Calculated properties

compound & space group & case & theory & remark & result \\
\hline
beta-Si$_3$N$_4$ & #176 & Rh-for-Si substitution, total magnetization (μB): 1 for q = -2, 0 for q = -3, metastable minimum for q = -2 & HISS & one charge is never the lowest (negative U); the spin is unsure; a lower electronic state was found; one vibration describes it poorly; such values missed their lab check & Huang Rhys factor (charge -2, from the geometry of charge -3) 55; effective phonon energy (charge -2, along the -2/-3 configuration coordinate) 34 meV; Huang Rhys factor (charge -3, from the geometry of charge -2) 25; effective phonon energy (charge -3, along the -2/-3 configuration coordinate) 40 meV \\
monoclinic HfO2 & P21/c & Re on Hf's site, net spin 2 μB at charge -1 and 3 μB at charge -2 & r²SCAN & a lower electronic state was found; one charge is never the lowest (negative U); the spin is unsure; one vibration describes it poorly; such values missed their lab check & Huang Rhys factor (charge -1, from the geometry of charge -2) 87; effective phonon energy (charge -1, along the -1/-2 configuration coordinate) 22 meV; effective phonon energy (charge -2, along the -1/-2 configuration coordinate) 18 meV \\
α-Al2O3 & R-3c & interstitial H, net spin 0 μB at charge +1 and 1 μB at charge 0 & HISS & one charge is never the lowest (negative U); one vibration describes it poorly; such values missed their lab check & Huang Rhys factor (charge +1, from the geometry of charge 0) 28; effective phonon energy (charge +1, along the +1/0 configuration coordinate) 175 meV; effective phonon energy (charge 0, along the +1/0 configuration coordinate) 75 meV \\
hexagonal La2O3 & P-3m1 & vacancy of La, net spin 0 μB at charge -1 and 1 μB at charge -2, in a metastable form at charge -2 & HISS & a lower electronic state was found; one charge is never the lowest (negative U); one vibration describes it poorly; such values missed their lab check & Huang Rhys factor (charge -1, from the geometry of charge -2) 51; effective phonon energy (charge -1, along the -1/-2 configuration coordinate) 65 meV; Huang Rhys factor (charge -2, from the geometry of charge -1) 140; effective phonon energy (charge -2, along the -1/-2 configuration coordinate) 23 meV \\
zinc-blende GaAs & - & pair made of a Si-for-Ga substitution and a vacancy on the As sublattice, total magnetization (μB): 0 for q = +2, 1 for q = +1, metastable minimum for q = +2 & DD-r2SCAN & one charge is never the lowest (negative U); the pair isn't bound at some charges; one vibration describes it poorly; such values missed their lab check & Huang Rhys factor (charge +2, from the geometry of charge +1) 82; effective phonon energy (charge +2, along the +2/+1 configuration coordinate) 11 meV; Huang Rhys factor (charge +1, from the geometry of charge +2) 32; effective phonon energy (charge +1, along the +2/+1 configuration coordinate) 11 meV; emission width at 0 K (electron capture at charge +2) 0.09 eV \\
diamond cubic Si & #227 & interstitial Au atom, N↑ − N↓ equivalent to 0 μB at q = +1 and 1 μB at q = 0 & DD-r2SCAN & one charge is never the lowest (negative U); one vibration describes it poorly; from an extrapolated curve; such values missed their lab check & Huang Rhys factor (charge 0, from the geometry of charge +1) 18 \\
α-quartz SiO$_2$ & #154 & pair made of a Ga-for-Si substitution and an interstitial H atom, total magnetization (μB): 1 for q = -1, 0 for q = -2, metastable minimum for q = -1 & DD-r2SCAN & one charge is never the lowest (negative U); the pair isn't bound at some charges; one vibration describes it poorly; such values missed their lab check & Huang Rhys factor (charge -1, from the geometry of charge -2) 73; effective phonon energy (charge -1, along the -1/-2 configuration coordinate) 34 meV; Huang Rhys factor (charge -2, from the geometry of charge -1) 42; effective phonon energy (charge -2, along the -1/-2 configuration coordinate) 58 meV; emission width at 0 K (hole capture at charge -2) 0.74 eV \\
hexagonal GaN & - & Ge-for-N substitution, total magnetization (μB): 1 for q = +4, 2 for q = +3, metastable minimum for q = +4 & HSE & it has rearranged away from the named sites; one charge is never the lowest (negative U); the same atoms are lower as another defect; the spin is unsure; a lower electronic state was found; one vibration describes it poorly; such values missed their lab check & Huang Rhys factor (charge +4, from the geometry of charge +3) 35; effective phonon energy (charge +4, along the +4/+3 configuration coordinate) 20 meV; Huang Rhys factor (charge +3, from the geometry of charge +4) 81; effective phonon energy (charge +3, along the +4/+3 configuration coordinate) 22 meV; emission width at 0 K (electron capture at charge +4) 0.38 eV \\